- CsMgBi (Pnma), (001) surface: r2SCAN+rVV10 surface energy γ 0.40 J/m2
- La1 Li1 O6 Sr1 Te1 (Pc, no. 7), (10$\bar{1}$) slab: r2SCAN meta-GGA surface energy γ 0.97 J/m2
- Ca1 La1 O4 Y1 (Pnma, no. 62), (110) slab: r2SCAN meta-GGA surface energy γ 1.31 J/m2
- BiCu16Hg8Si7Te31I (Cm), (100) surface: r2SCAN meta-GGA (remark: may be polar) surface energy γ 0.34 J/m2
- Au3Al8 (Cmmm), (041) surface: r2SCAN meta-GGA surface energy γ 0.91 J/m2
- Fe3 Ga1 Ge2 (P6/mmm, no. 191), (10$\bar{1}$0) slab: r2SCAN meta-GGA surface energy γ 1.63 J/m2
- Hf4ReOs3 (Im-3m), (211) surface: r2SCAN meta-GGA surface energy γ 3.15 J/m2
- Cu2 Ge3 Sr3 (Cmcm, no. 63), (010) slab: r2SCAN meta-GGA surface energy γ 0.78 J/m2
- Ag3 Ga1 K1 O12 Ta3 (P2$_1$/m, no. 11), (100) slab: r2SCAN meta-GGA surface energy γ 0.82 J/m2
- Cu1 N1 O3 (R$\bar{3}$c, no. 167), (11$\bar{2}$0) slab: r2SCAN meta-GGA surface energy γ 0.36 J/m2
- Cu1 Mg2 (Fddd, no. 70), (100) slab: r2SCAN meta-GGA surface energy γ 1.04 J/m2
- Bi1 La7 O48 Sb8 Ti8 (P312, no. 149), (11$\bar{2}$0) slab: r2SCAN meta-GGA surface energy γ 1.93 J/m2
- Zn4 Zr1 (Fm$\bar{3}$m, no. 225), (331) slab: r2SCAN meta-GGA surface energy γ 1.58 J/m2
- Al2 Fe5 Mn1 (P$\bar{4}$m2, no. 115), (111) slab: r2SCAN meta-GGA surface energy γ 1.91 J/m2
- Hf3 Li2 N4 (R$\bar{3}$m, no. 166), (0001) slab: DFT (PBEsol) surface energy γ 0.38 J/m2
- K3SbO (P1), (012) surface: r2SCAN meta-GGA (remark: may be polar) surface energy γ 0.24 J/m2
- Hg1 O2 Sc1 (C2/m, no. 12), (100) slab: r2SCAN meta-GGA surface energy γ 0.68 J/m2
- Ag15 B8 Cu1 Ga8 O32 (C2, no. 5), (010) slab: r2SCAN meta-GGA surface energy γ 1.20 J/m2
- Ba2 In2 Pd3 Pt1 Tl2 (C2, no. 5), (11$\bar{3}$) slab: r2SCAN meta-GGA surface energy γ 0.74 J/m2
- TlPO2F2 (Cmcm), (100) surface: r2SCAN+rVV10 (remark: perhaps lowered by a distortion) surface energy γ 0.31 J/m2
- B2 N2 Sn1 Zr4 (P3m1, no. 156), (10$\bar{1}$1) slab: r2SCAN meta-GGA surface energy γ 2.13 J/m2
- Cu1 F32 Pa4 Tl11 (Cm, no. 8), (001) slab: r2SCAN meta-GGA surface energy γ 0.17 J/m2
- N1 Te3 Y3 (Pnma, no. 62), (001) slab: r2SCAN+rVV10 surface energy γ 0.45 J/m2
- Bi3 Mn2 S7 Sb1 Se1 (Cm, no. 8), (31$\bar{1}$) slab: r2SCAN+rVV10 surface energy γ 0.51 J/m2